First-principles data

When YTiVIr₂ in No. 119 (at the lattice parameters of YTiNbIr₂) is calculated with TM, the DOS near EF (about ±0.2 eV) is 0.772 states/eV per atom.